Simulation summary

DFT (r2SCAN) run on SbOF3 (P212121), at 600 K finished: κL,a = 1.1 W/(m K), LTC along the b-axis = 1.0 W/(m K), phonon thermal conductivity parallel to c = 1.2 W/(m K)